Calculated properties

aqueous cleavage of the Si-O bond of Si(OH)3-OB(OH)3⁻ (a cluster model of borosilicate glass) by HO2⁻ (keeping its O-O bond), 3 further explicit waters, etchant at 1 mol/L, associative path by PBE0-D3(BJ)/SMD//B3LYP-D4 (remark: this method missed its lab check; continuum solvation is poor at so high a charge) -> activation free energy at 25 °C (largest rise from the reactants or any earlier minimum) 66.4 kJ mol⁻¹, log10 of the reaction rate per bond in 1/s from the Eyring equation at 25 °C with 1 M etchant 1.2
silicon nitride wet-etch step in which aqueous F⁻ with NH4⁺ breaks the Si-N bond of the model cluster Si(NHSiH3)2(NH2)-NHSiH3, 3 further explicit waters, etchant at 1 mol/L, its parts already together, associative path by PBE0-D3(BJ)/SMD//B3LYP-D4 (remark: this method missed its lab check; probably overstates the barrier, as another protonated group would leave first; ωB97M-V's Si-N barriers are far below those from measured etch rates) -> activation free energy at 25 °C (largest rise from the reactants or any earlier minimum) 51.4 kJ mol⁻¹, log10 of the Eyring rate constant per bond (s⁻¹) at 25 °C and 1 M preassociated etchant 3.8
Ge–Ge oxidation in GeH2(GeH3)–GeH3 (Ge cluster model) by HO2⁻(aq), 2 further explicit waters, etchant at 1 mol/L, one-step oxidation by PBE0-D3(BJ)/SMD//B3LYP-D4 (remark: this method missed its lab check; ωB97M-V's barriers for Ge and SiGe are far above those from measured etch rates) -> activation free energy at 25 °C (largest rise from the reactants or any earlier minimum) 109.8 kJ mol⁻¹, log10 of the reaction rate per bond in 1/s from the Eyring equation at 25 °C with 1 M etchant -6.4
aqueous cleavage of the Si-O bond of Si(OSiH3)2(O⁻)-OSiH3 (a cluster model of SiO2 in an alkali) by water (helped by H3PO4), 3 further explicit waters, etchant at 1 mol/L, associative path by PBE0-D3(BJ)/SMD//B3LYP-D4 (remark: this method missed its lab check) -> activation free energy at 25 °C (largest rise from the reactants or any earlier minimum) 56.3 kJ mol⁻¹, log10 of the reaction rate per bond in 1/s from the Eyring equation at 25 °C with 1 M etchant 2.9
oxidation of the Si–H bond in SiH2(OH)-H by HO2⁻ in water, 3 further explicit waters, etchant at 1 mol/L, multistep oxidation by DLPNO-CCSD(T)/CBS//B3LYP-D4 plus ωB97M-V/SMD solvation (remark: this method missed its lab check) -> activation free energy at 25 °C (largest rise from the reactants or any earlier minimum) 51.3 kJ mol⁻¹, log10 of the reaction rate per bond in 1/s from the Eyring equation at 25 °C with 1 M etchant 3.8
acid hydrolysis of the Si–O bond in the SiO2 cluster model Si(OSiH3)F2-OSiH3 by aqueous H3O⁺, no further explicit waters, etchant at 1 mol/L, associative path by ωB97M-V/SMD//B3LYP-D4 (remark: this method missed its lab check; with so few waters the barrier may be far off) -> activation free energy at 25 °C (largest rise from the reactants or any earlier minimum) 102.4 kJ mol⁻¹, log10 of the reaction rate per bond in 1/s from the Eyring equation at 25 °C with 1 M etchant -5.1, log_10 of the per-bond second-order Eyring rate constant (M⁻¹ s⁻¹) at 25 °C in the dilute limit -5.1
the aqueous oxidation of the Si-Ge bond of Si(GeH3)(OH)2-GeH3 (a cluster model of SiGe) by H2O2, 1 further explicit water, etchant at 1 mol/L, multistep oxidation by PBE0-D3(BJ)/SMD//B3LYP-D4 (remark: this method missed its lab check; ωB97M-V's barriers for Ge and SiGe are far above those from measured etch rates) -> activation free energy at 25 °C (largest rise from the reactants or any earlier minimum) 102.0 kJ mol⁻¹, log10 of the reaction rate per bond in 1/s from the Eyring equation at 25 °C with 1 M etchant -5.1
the aqueous oxidation of the Si-Si bond of Si(SiH3)(OH)2-SiH3 (a cluster model of silicon) by H2SO5, 3 further explicit waters, etchant at 1 mol/L, its parts already together, one-step oxidation by ωB97M-V/SMD//B3LYP-D4 (remark: this method missed its lab check) -> activation free energy at 25 °C (largest rise from the reactants or any earlier minimum) 93.6 kJ mol⁻¹, log10 of the Eyring rate constant per bond (s⁻¹) at 25 °C and 1 M preassociated etchant -3.6
the aqueous cleavage of the Ge-N bond of GeF3-NH2 (a cluster model of the oxidised surface of a nitride of Ge) by HF, 3 further explicit waters, etchant at 1 mol/L, associative path by ωB97M-V/SMD//B3LYP-D4 (remark: this method missed its lab check) -> activation free energy at 25 °C (largest rise from the reactants or any earlier minimum) 93.2 kJ mol⁻¹, log10 of the reaction rate per bond in 1/s from the Eyring equation at 25 °C with 1 M etchant -3.5
the aqueous cleavage of the Ge-H bond of GeH(SiH3)2-H (a cluster model of SiGe) by water (helped by H3PO4), 3 further explicit waters, etchant at 1 mol/L, direct path with no adduct by ωB97M-V/SMD//B3LYP-D4 (remark: this method missed its lab check; ωB97M-V's barriers for Ge and SiGe are far above those from measured etch rates) -> activation free energy at 25 °C (largest rise from the reactants or any earlier minimum) 149.7 kJ mol⁻¹, log10 of the reaction rate per bond in 1/s from the Eyring equation at 25 °C with 1 M etchant -13.4, log_10 of the per-bond second-order Eyring rate constant (M⁻¹ s⁻¹) at 25 °C in the dilute limit -13.4
the aqueous oxidation of the Si-Si bond of SiH(SiH3)(OH)-SiH3 (a cluster model of silicon) by ClO⁻, 3 further explicit waters, etchant at 1 mol/L, one-step oxidation by DLPNO-CCSD(T)/CBS//B3LYP-D4 plus ωB97M-V/SMD solvation (remark: this method missed its lab check; only the oxidant's O transfer was searched, and its Cl transfer may be much faster) -> activation free energy at 25 °C (largest rise from the reactants or any earlier minimum) 42.7 kJ mol⁻¹, log10 of the reaction rate per bond in 1/s from the Eyring equation at 25 °C with 1 M etchant 5.3
aqueous cleavage of the Si-Si bond of SiH(OH)-Si on an edge of a ten-atom cage cut from silicon and capped with H, as on a (100) face (a cluster model of silicon) by acid hydrolysis with H3O⁺, 3 further explicit waters, etchant at 1 mol/L, an alternative to the lowest path found, direct path with no adduct by ωB97M-V/C-PCM//B3LYP-D4 (remark: this method missed its lab check; probably too high, as the hydronium must stay beside the bond) -> activation free energy at 25 °C (largest rise from the reactants or any earlier minimum) 158.1 kJ mol⁻¹
Si-N bond breaking by aqueous N(CH3)4⁺/OH⁻ etchant in the Si nitride model cluster Si(NHSiH3)F2-NHSiH3, 3 further explicit waters, etchant at 1 mol/L, its parts already together, associative path by PBE0-D3(BJ)/SMD//B3LYP-D4 (remark: this method missed its lab check; ωB97M-V's Si-N barriers are far below those from measured etch rates) -> activation free energy at 25 °C (largest rise from the reactants or any earlier minimum) 44.7 kJ mol⁻¹, log10 of the Eyring rate constant per bond (s⁻¹) at 25 °C and 1 M preassociated etchant 5.0
the aqueous cleavage of the Sc-O bond of Sc(OH)2(H2O)-OSi(OH)3 (a cluster model of a silicate of Sc) by HF with H3O⁺, 3 further explicit waters, etchant at 1 mol/L, its parts already together, a path on which the metal first binds the new group by r2SCAN-D4/SMD//B3LYP-D4 (remark: this method missed its lab check; the metal has fewer neighbors than in many solids, so may react far more easily than its film; the metal may hold too few waters; ωB97M-V's barriers on metals are below measured ones; forms with a further bridge, which can be much lower, were left out) -> activation free energy at 25 °C (largest rise from the reactants or any earlier minimum) 49.1 kJ mol⁻¹, log10 of the Eyring rate constant per bond (s⁻¹) at 25 °C and 1 M preassociated etchant 4.2
Si–Ge bond cleavage in Si(GeH3)(OH)2-GeH3 (a cluster model of SiGe) by F⁻ in aqueous solution, 1 further explicit water, etchant at 1 mol/L, associative path by ωB97M-V/SMD//B3LYP-D4 (remark: this method missed its lab check; with so few waters the barrier may be far off; ωB97M-V's barriers for Ge and SiGe are far above those from measured etch rates) -> activation free energy at 25 °C (largest rise from the reactants or any earlier minimum) 19.1 kJ mol⁻¹, log10 of the reaction rate per bond in 1/s from the Eyring equation at 25 °C with 1 M etchant 9.4
the aqueous cleavage of the Si-N bond of SiF3-NHSiF3 (a cluster model of silicon nitride) by OH⁻, 3 further explicit waters, etchant at 1 mol/L, an alternative to the lowest path found, associative path by r2SCAN-D4/SMD//B3LYP-D4 (remark: this method missed its lab check; ωB97M-V's Si-N barriers are far below those from measured etch rates) -> activation free energy at 25 °C (largest rise from the reactants or any earlier minimum) 71.5 kJ mol⁻¹
the aqueous cleavage of the Ge-O bond of Ge(OH)F2-OSiH3 (a cluster model of SiGe's oxide) by F⁻, 3 further explicit waters, etchant at 1 mol/L, a second alternative to the lowest path found, associative path by LC-ωPBE-D3(BJ)/SMD//B3LYP-D4 (remark: this method missed its lab check) -> activation free energy at 25 °C (largest rise from the reactants or any earlier minimum) 34.9 kJ mol⁻¹
Hf–N bond breaking by HF2⁻(aq) in the Hf(OH)3-NHHf(OH)3 cluster model of an oxidized Hf nitride surface, 3 further explicit waters, etchant at 1 mol/L, a path on which the metal first binds the new group by PBE0-D3(BJ)/SMD//B3LYP-D4 (remark: this method missed its lab check; rough, as its top isn't a saddle; the metal has fewer neighbors than in many solids, so may react far more easily than its film; the metal may hold too few waters; ωB97M-V's barriers on metals are below measured ones; forms with a further bridge, which can be much lower, were left out) -> activation free energy at 25 °C (largest rise from the reactants or any earlier minimum) 59.9 kJ mol⁻¹, log10 of the reaction rate per bond in 1/s from the Eyring equation at 25 °C with 1 M etchant 2.3
the aqueous cleavage of the Si-O bond of Si(CH2CH2CF3)(CH3)2-OSiH3 (a cluster model of a silylated oxide or low-k film) by acid hydrolysis with H3O⁺, 3 further explicit waters, etchant at 1 mol/L, associative path by ωB97M-V/SMD//B3LYP-D4 (remark: this method missed its lab check; probably too high, as the hydronium must stay beside the bond) -> activation free energy at 25 °C (largest rise from the reactants or any earlier minimum) 97.6 kJ mol⁻¹, log10 of the reaction rate per bond in 1/s from the Eyring equation at 25 °C with 1 M etchant -4.3, log_10 of the per-bond second-order Eyring rate constant (M⁻¹ s⁻¹) at 25 °C in the dilute limit -4.3
reaction in water in which H2O2, acting with HCl, oxidizes the Ge–Si bond of Ge(SiH3)2(OH)-SiH3 (a molecular model of SiGe), 3 further explicit waters, etchant at 1 mol/L, its parts already together, an alternative to the lowest path found, multistep oxidation by ωB97M-V/SMD//B3LYP-D4 (remark: this method missed its lab check; ωB97M-V's barriers for Ge and SiGe are far above those from measured etch rates) -> activation free energy at 25 °C (largest rise from the reactants or any earlier minimum) 88.1 kJ mol⁻¹
hydrolytic cleavage of the silicon–oxygen bond of the SiO2 model compound Si(OSiH3)3-OH facilitated by aqueous H2SO4, 3 further explicit waters, etchant at 1 mol/L, its parts already together, associative path by r2SCAN-D4/SMD//B3LYP-D4 (remark: this method missed its lab check) -> activation free energy at 25 °C (largest rise from the reactants or any earlier minimum) 75.6 kJ mol⁻¹, log10 of the Eyring rate constant per bond (s⁻¹) at 25 °C and 1 M preassociated etchant -0.5
reaction of GeF3-NH2 (a model cluster for the oxidized germanium nitride surface) with H2O2 in water that breaks the Ge–N bond without O–O cleavage, 3 further explicit waters, etchant at 1 mol/L, an alternative to the lowest path found, associative path by LC-ωPBE-D3(BJ)/SMD//B3LYP-D4 (remark: this method missed its lab check; rough, as a constrained structure stands in for a saddle; a structure keeps a stray imaginary mode) -> activation free energy at 25 °C (largest rise from the reactants or any earlier minimum) 86.8 kJ mol⁻¹
the aqueous cleavage of the Si-Ge bond of SiH-Ge at a corner of a ten-atom cage cut from silicon and capped with H, as on a (111) face, with Si elsewhere (a cluster model of SiGe) by water, 3 further explicit waters, in pure water, an alternative to the lowest path found, direct path with no adduct by ωB97M-V/SMD//B3LYP-D4 (remark: this method missed its lab check; rough, as a constrained structure stands in for a saddle; ωB97M-V's barriers for Ge and SiGe are far above those from measured etch rates) -> activation free energy at 25 °C (largest rise from the reactants or any earlier minimum) 127.4 kJ mol⁻¹
acidic H3O⁺-promoted hydrolysis of GeH2(OH)-GeH3 in water breaking the Ge-Ge bond (cluster model of Ge), 3 further explicit waters, etchant at 1 mol/L, direct path with no adduct by ωB97M-V/SMD//B3LYP-D4 (remark: this method missed its lab check; probably too high, as the hydronium must stay beside the bond; ωB97M-V's barriers for Ge and SiGe are far above those from measured etch rates) -> activation free energy at 25 °C (largest rise from the reactants or any earlier minimum) 180.8 kJ mol⁻¹, log10 of the reaction rate per bond in 1/s from the Eyring equation at 25 °C with 1 M etchant -18.9, log_10 of the per-bond second-order Eyring rate constant (M⁻¹ s⁻¹) at 25 °C in the dilute limit -18.9